Computed values

transition-state theory on HSE06-D3(BJ)//r2SCAN+rVV10 with a CCSD(T) cluster correction run on Si(001)-(2×1) with all other surface sites capped by H, reaction CH3* + H* → CH4(g) (recombinative desorption) at the two atoms of one dimer (Si-CH3 and Si-H), slab model with a 2.36 nm² lateral cell (remark: r2SCAN+rVV10 missed its lab check on barriers) finished: decadic logarithm of the kinetic constant for passing over the barrier, k in s⁻¹, at 400 °C = -9.6, decadic logarithm of the kinetic constant for passing over the barrier, k in s⁻¹, at 600 °C = -4.3, decadic logarithm of the kinetic constant for passing over the barrier, k in s⁻¹, at 800 °C = -1.0, decadic logarithm of the kinetic constant for passing over the barrier, k in s⁻¹, at 1000 °C = 1.3